Relaxed structures from a DFT study of these cases:
- bulk wurtzite Ga0.67Sc0.33N; ordered alloy with zigzag chains of the rarer cation, stress-free
- bulk AlB2-type TiB2; stress-free
- a shorted capacitor of wurtzite Ga0.67Sc0.33N (0001) between Ti-ended TiB2(0001) electrodes; 8 cation planes thick, ordered alloy with zigzag chains of the rarer cation, AlB2-type TiB2 strained to fit the film, single domain

They can include metastable forms, forms that only their symmetry keeps from distorting, and reference structures, such as a clean host or a free molecule. Many lattices were held, and may come from another functional. Learned potentials proposed many of the starting structures, and made any amorphous part.

A periodic stack of film and electrode (24 B, 16 Ga, 24 N, 8 Sc and 16 Ti atoms), relaxed in r2SCAN+rVV10 with its third lattice vector free:
88
Lattice="5.7246 0 0 -2.8623 4.9581 0 -1.7979 -1.112 32.8003" pbc="T T T"
Sc 0.02 0.12 0.046
N 0.164 3.094 1.777
N 2.992 1.719 1.887
N -0.013 -0.048 2.218
Sc -0.806 4.867 2.517
Ga -0.897 1.657 2.573
Ga 1.947 3.211 2.571
N -1.009 1.754 4.49
N 1.847 3.131 4.494
N 2.059 -0.047 4.633
Sc -0.022 -0.041 5
Ga 2.899 1.647 5.166
Ga 0.04 3.227 5.186
N -0.083 -0.046 7.123
N 2.961 1.719 7.097
N 0.098 3.147 7.111
Sc 1.96 -0.044 7.632
Ga -0.928 1.615 7.738
Ga 1.938 3.246 7.738
N 2.006 -0.043 9.725
N -0.989 1.686 9.689
N 1.876 3.181 9.69
Sc 0.007 -0.044 10.333
Ga 2.878 1.617 10.304
Ga 0.014 3.252 10.298
N 0.058 3.205 12.245
N 2.925 1.665 12.253
N -0.005 -0.042 12.464
Ga -0.949 1.661 12.883
Ga 1.906 3.212 12.877
Sc 2.013 -0.045 13.06
N -1.058 1.721 14.807
N 1.788 3.148 14.789
N 1.984 -0.028 15.268
Sc -0.142 -0.053 15.457
Ga 2.887 1.753 15.605
Ga 0.028 3.096 15.681
Ga 2.506 3.135 17.909
Sc 2.475 -0.161 17.954
Ga -0.399 1.483 18.027
N 2.411 1.517 19.209
N -1.847 3.972 19.2
N 1.019 3.98 19.225
Ti -1.858 0.657 20.463
Ti 1.042 0.656 20.475
Ti -3.277 3.15 20.488
Ti -0.408 3.17 20.456
B -0.412 -0.152 22.1
B 2.452 -0.155 22.093
B -0.411 1.497 22.112
B -1.841 2.323 22.097
B 1.018 2.323 22.1
B -1.843 3.976 22.146
B 1.021 3.976 22.147
B 2.451 1.496 22.15
Ti -1.838 0.675 23.765
Ti 1.018 0.674 23.765
Ti -0.411 3.147 23.766
Ti -3.274 3.152 23.773
B -0.41 -0.152 25.411
B 2.453 -0.152 25.408
B -0.409 1.5 25.42
B 2.453 1.499 25.421
B -1.841 2.327 25.412
B 1.021 2.327 25.409
B -1.841 3.978 25.42
B 1.022 3.978 25.422
Ti -1.842 0.677 27.063
Ti 1.021 0.674 27.058
Ti -3.27 3.152 27.064
Ti -0.412 3.152 27.066
B -0.411 -0.152 28.678
B 2.451 -0.152 28.684
B -0.413 1.503 28.72
B 2.457 1.504 28.72
B -1.84 2.328 28.715
B 1.021 2.331 28.683
B -1.842 3.975 28.724
B 1.019 3.982 28.731
Ti 1.018 0.677 30.293
Ti -3.289 3.162 30.343
Ti -1.845 0.658 30.36
Ti -0.382 3.166 30.354
N -0.405 -0.088 31.602
N 2.445 -0.148 31.686
N 1.002 2.282 31.695
Ga -1.967 2.461 32.674
Ga 1.014 0.594 32.797
